First-principles data

According to r²SCAN+SOC, ZnHf2C (Cmcm, orthorhombic) has a mean density of states in a window of roughly ±0.2 eV centred on EF of 0.373 states/eV per atom.
According to rMS-RPBEl, AgHfSc(001) surface (Pnma, orthorhombic) (d_slab = 18.1 Å) has a vacuum work function of 3.61 eV.
According to HSE06, RuTaO4(110) surface (I41md, tetragonal) (d_slab = 7.2 Å) has a magnetization M of 0.17 Bohr magnetons per atom.
According to vdW-DF2, BiGd2O2 (Fmmm, orthorhombic) has a mean density of states in a window of roughly ±0.4 eV centred on EF of 0.211 states/eV per atom, a spin polarization near EF of -37.68 % and a maximum local spin moment of 6.735 Bohr magnetons.
According to GGA-PBEsol, Al substituting for B (site 2 of 3) in hP12-WB2 (P63/mmc) (1 in 32) has a mean density of states in a window of roughly ±0.4 eV centred on EF of 0.276 states/eV per atom.
At the GGA-PBEsol level, Mn replacing Mg (MnMg) (9-fold site) in ordered Ba0.75Ca0.25Mg (P4/mmm, tetragonal) (1-in-16 replacement) shows an energy of substitution of 1.82 eV.
According to PBEsol+SOC, β-Co(111) surface (d_slab = 10.0 Å) has a mean density of states in a window of roughly ±0.2 eV centred on EF of 1.071 states/eV per atom, a maximum local spin moment of 1.704 Bohr magnetons and a magnitude of the largest atomic orbital magnetic moment of 0.079 Bohr magnetons.
At the HISS level, ordered Ga0.25Al0.75P0.75As0.25(11-20) surface (P3m1, trigonal) (d_slab = 9.7 Å) shows a calculated electronic band gap of 2.66 eV.
At the r²SCAN level, N substituting for O in Ag2NiO2 (R-3m) (25% N) shows a mean density of states in a window of roughly ±0.4 eV centred on EF of 0.258 states/eV per atom, a spin polarization near EF of 58.43 %, a net spin magnetization integrated over the cell of 0.709 Bohr magnetons and a maximum local spin moment of 0.747 Bohr magnetons.
At the HSE06 level, ZrSr2O4(010) surface (Pbam, orthorhombic) (d_slab = 15.3 Å) shows a calculated lowest direct bandgap of 4.178 eV.
According to r²SCAN, V2KCl6 (P-31m, trigonal) has a formation enthalpy of -1.81 eV/atom.
At the SG4 level, Mg6ZnBeS8 (Amm2, orthorhombic) shows an electron effective mass m* of 0.25 mₑ.
At the rVV10 level, Pb replacing Ti (PbTi) (site 4 of 4) in NbTi4HfN6 (Pm, monoclinic) (1-in-8 replacement) (remark: doubtful: it includes the strain energy of another functional's geometry) shows an energy of substitution of 7.66 eV.
According to LDA, RuTa8(110) surface (I4/mmm, tetragonal) (d_slab = 20.7 Å) has a vacuum work function of 4.55 eV.
According to LDA, a neutral missing In atom (VIn) (site 3 of 5) in Sn3GaIn12 (P4/mmm, tetragonal) (cell size N_atoms = 32) has a mean density of states in a window of roughly ±0.4 eV centred on EF of 0.491 states/eV per atom.
At the HSE06 level, Zn3Be2Se5(11-20) surface (R3m, rhombohedral) (d_slab = 5.8 Å) shows a calculated electronic band gap of 2.89 eV.